DFT results

HSE06@PBE predicts that HfGeSi$_{2}$O$_{8}$ in Imm2 (P = 20 GPa) has a theoretical direct gap E$_{g}$,dir of 5.220 eV.